Calculated properties

Zn₃Si₂GeP₆ in No. 5
functional: r2SCAN-L
remark: doubtful: it includes the strain energy of another functional's geometry
ΔH_mix relative to ZnGeP₂ (P4̄m2) and ZnSiP₂ (P4̄m2): -0.202 meV per atom